Calculations on the gas-phase dissociative ionization e⁻ + GeF3Cl → GeF3 + Cl⁺ + 2 e⁻ with PBE0-D3(BJ)//ωB97X-D3(BJ) (remark: not checked against measurements) yield a thermochemical threshold at 0 K of 16.90 eV.
Calculations on a C atom (in C6H18HfN3; bonded to 3 H and N; one of 6 alike) of the adsorbed product of the step Hf(NMe2)4 → Hf(NMe2)3* + NMe2* on bare Al(111) slab (surface coverage 0.91 nm⁻²) with r2SCAN on r2SCAN+rVV10 geometries (remark: the product may have lower forms) yield a ground-state q_Bader(C) of 0.37 e and an initial-state C 1s CLS range over like atoms (max − min) of 0.53 eV.
With HSE06, we obtain for the Auᵢ defect in α-quartz silica (space group P3₂21, no. 154) (charge +2, spin 1/2, about C2 symmetry, nucleus: Au with 2 O at 2.04 Å, part of the defect and with the most spin) a ∫(ρ↑ − ρ↓) dV over the atom's Voronoi cell of 0.605 electrons, an integrated s spin density inside the atomic PAW sphere of 0.073 electrons, a p-projected spin magnetization within the atom's PAW sphere of -0.004 electrons and a d contribution to the site's PAW-sphere spin magnetisation of 0.520 electrons.
Calculations on the isolated neutral Ni–Re diatomic system (lowest electronic state found, head-on collision, vs. center-of-mass energy) with scalar-relativistic r2SCAN (remark: not checked against measurements; lacks spin-orbit coupling, which matters here) yield a minimum approach distance at an energy of 1 eV of 1.705 Å, a minimum approach distance at an energy of 3 eV of 1.632 Å, a minimum approach distance at an energy of 10 eV of 1.483 Å, a minimum approach distance at an energy of 30 eV of 1.293 Å and a minimum approach distance at an energy of 100 eV of 1.063 Å.